[DFT-LDA] FePt3Ni4 (space group Immm, no. 71): magnetization M = 0.84 μB/atom
[DFT (PBEsol)] MoCo3 (space group I4/mmm, no. 139): magnetization M = 0.41 μB/atom
[DFT-LDA] ordered MnIn0.5Al0.5 (space group P4/mmm, no. 123) (remark: doubtful: the cells may differ in a second way, such as a distortion that only some of them made, so their differences needn't come from the stated change): magnetization M = 1.27 μB/atom
[r2SCAN+rVV10] GaCoF6 (space group R-3, no. 148), cell parameters taken from CrCoF6: magnetization M = 0.50 μB/atom